When Mg4TeSeS10 in P-1 is calculated with DFT-PBEsol (remark: doubtful: the cell and its end members may not have kept one structure), the Mg2TeS5–Mg2SeS5 mixing energy (C2/c endmembers as reference) is -1.135 meV per atom.